{"formula": "Sr2CuAu4Ge3", "sg": "P-4m2", "xc": "r2SCAN meta-GGA", "ε_2^inter(3 eV)": 8.5, "ε_2^inter(5 eV)": 6.0}
{"formula": "Sc5Ru4Zn", "sg": "P4/mmm", "xc": "r2SCAN meta-GGA", "ε_2^inter(3 eV)": 13, "ε_2^inter(5 eV)": 13}
{"formula": "Mg2Pd5Au", "sg": "I4/mmm", "xc": "r2SCAN meta-GGA", "ε_2^inter(3 eV)": 9.6, "ε_2^inter(5 eV)": 4.8}
{"formula": "MgNiBN", "sg": "P4/nmm", "xc": "r2SCAN meta-GGA", "ε_2^inter(0.5 eV)": 50, "ε_2^inter(0.75 eV)": 18, "ε_2^inter(1 eV)": 6.7, "ε_2^inter(1.25 eV)": 5.3, "ε_2^inter(1.5 eV)": 4.5, "ε_2^inter(2 eV)": 10}
{"formula": "cubic SrSi2", "xc": "r2SCAN meta-GGA", "ε_2^inter(3 eV)": 23, "ε_2^inter(5 eV)": 9.0}
{"formula": "Y3PtAg2In3", "sg": "P-62m", "xc": "r2SCAN meta-GGA", "ε_2^inter(3 eV)": 10, "ε_2^inter(5 eV)": 7.6}
{"formula": "Sc5Sn", "sg": "Cmmm", "xc": "r2SCAN meta-GGA", "ε_2^inter(3 eV)": 9.7, "ε_2^inter(5 eV)": 7.8}
{"formula": "Hf3Rh2Pd", "sg": "P4/mmm", "xc": "r2SCAN meta-GGA", "ε_2^inter(3 eV)": 6.6, "ε_2^inter(5 eV)": 12}
{"formula": "Ti2Pt3Si4", "sg": "Cmce", "xc": "r2SCAN meta-GGA", "ε_2^inter(0.5 eV)": 39, "ε_2^inter(0.75 eV)": 36, "ε_2^inter(1 eV)": 26, "ε_2^inter(1.25 eV)": 26, "ε_2^inter(1.5 eV)": 24, "ε_2^inter(2 eV)": 23}
{"formula": "Mn5Rh3", "sg": "Cmmm", "xc": "r2SCAN meta-GGA", "ε_2^inter(3 eV)": 21, "ε_2^inter(5 eV)": 7.6}
{"formula": "Ca3Pt2Ga9", "sg": "Immm", "xc": "r2SCAN meta-GGA", "ε_2^inter(0.5 eV)": 41, "ε_2^inter(0.75 eV)": 55, "ε_2^inter(1 eV)": 42, "ε_2^inter(1.25 eV)": 36, "ε_2^inter(1.5 eV)": 33, "ε_2^inter(2 eV)": 21}
{"formula": "Co3NiSi4", "sg": "R3", "xc": "r2SCAN meta-GGA", "ε_2^inter(3 eV)": 12, "ε_2^inter(5 eV)": 13}
{"formula": "HfNiRu2B", "sg": "P4/mmm", "xc": "r2SCAN meta-GGA", "ε_2^inter(3 eV)": 21, "ε_2^inter(5 eV)": 12}
{"formula": "YAuSi", "sg": "P6_3/mmc", "xc": "r2SCAN meta-GGA", "ε_2^inter(3 eV)": 8.1, "ε_2^inter(5 eV)": 11}
{"formula": "SrSc2S3", "sg": "P-3m1", "xc": "r2SCAN meta-GGA", "ε_2^inter(3 eV)": 0.68, "ε_2^inter(5 eV)": 6.3}
{"formula": "Ni5ZnS", "sg": "P4/mmm", "xc": "r2SCAN meta-GGA", "ε_2^inter(3 eV)": 10, "ε_2^inter(5 eV)": 6.7}
{"formula": "Rh4InGa3", "sg": "I4/mmm", "xc": "r2SCAN meta-GGA", "ε_2^inter(0.5 eV)": 17, "ε_2^inter(0.75 eV)": 20, "ε_2^inter(1 eV)": 20, "ε_2^inter(1.25 eV)": 20, "ε_2^inter(1.5 eV)": 17, "ε_2^inter(2 eV)": 14}
{"formula": "antifluorite Be2B", "sg": "Fm-3m", "xc": "r2SCAN meta-GGA", "ε_2^inter(0.5 eV)": 25, "ε_2^inter(0.75 eV)": 11, "ε_2^inter(1 eV)": 15, "ε_2^inter(1.25 eV)": 11, "ε_2^inter(1.5 eV)": 3.9, "ε_2^inter(2 eV)": 0.89}
{"formula": "YFeIr", "sg": "Imma", "xc": "r2SCAN meta-GGA", "ε_2^inter(3 eV)": 16, "ε_2^inter(5 eV)": 7.5}
{"formula": "Ti2Ir2Cu2GaAl", "sg": "P-4m2", "xc": "r2SCAN meta-GGA", "ε_2^inter(3 eV)": 15, "ε_2^inter(5 eV)": 10}
{"formula": "Hf2Zn", "sg": "I4/mcm", "xc": "r2SCAN meta-GGA", "ε_2^inter(0.5 eV)": 70, "ε_2^inter(0.75 eV)": 58, "ε_2^inter(1 eV)": 46, "ε_2^inter(1.25 eV)": 34, "ε_2^inter(1.5 eV)": 32, "ε_2^inter(2 eV)": 22}
{"formula": "Heusler Co2ZrSn", "sg": "Fm-3m", "xc": "r2SCAN meta-GGA", "ε_2^inter(3 eV)": 28, "ε_2^inter(5 eV)": 12}
{"formula": "La3Pd7B2", "sg": "R-3m", "xc": "r2SCAN meta-GGA", "ε_2^inter(0.5 eV)": 52, "ε_2^inter(0.75 eV)": 38, "ε_2^inter(1 eV)": 33, "ε_2^inter(1.25 eV)": 29, "ε_2^inter(1.5 eV)": 25, "ε_2^inter(2 eV)": 18}
{"formula": "Pd8CuGe2", "sg": "Immm", "xc": "r2SCAN meta-GGA", "ε_2^inter(3 eV)": 11, "ε_2^inter(5 eV)": 5.5}